Task: estimate the r2SCAN+D3(BJ) result for α-beryllium iodide (Ibam).
Answer: highest Γ-point phonon frequency of the simulation cell 497.7 cm-1

Q: What does DFT (PBE) give for a two-dimensional structure of Ge4 S3 Se1?
A: The highest Γ-point phonon frequency of the simulation cell is 321.0 cm-1 and the mixing energy relative to isostructural GeSe and GeS sheets is 4.707 meV/atom.

Q: What does DFT (r2SCAN) give for Al1 Cu2 Ga1 S4 (I4̄)?
A: The highest Γ-point phonon frequency of the simulation cell is 437.1 cm-1 and the mixing enthalpy with respect to I4̄2d CuAlS₂ and I4̄2d CuGaS₂ is 1.184 meV/atom.

Task: estimate the DFT (PBE) result for a sheet of PbIBr.
Answer: highest Γ-point phonon frequency of the simulation cell 126.5 cm-1

Task: estimate the PET-OMAD-S (machine-learned potential) result for Pb1 Se2 Sn1 (Pmm2).
Answer: highest Γ-point phonon frequency of the simulation cell 137.9 cm-1

Q: What does DFT-LDA give for Al3 N4 Sc1 (Pm3̄m)?
A: The highest Γ-point phonon frequency of the simulation cell is 729.8 cm-1 and the mixing enthalpy with respect to Fm3̄m ScN and Fm3̄m AlN is 167.0 meV/atom.

Task: estimate the DFT (PBEsol) result for B6As (R-3m).
Answer: highest Γ-point phonon frequency of the simulation cell 1018 cm-1

Q: What does PET-MAD-S 1.6 (machine-learned potential) give for Cd1 Mg1 S1 Se1 (P3m1)?
A: The highest Γ-point phonon frequency of the simulation cell is 332.8 cm-1.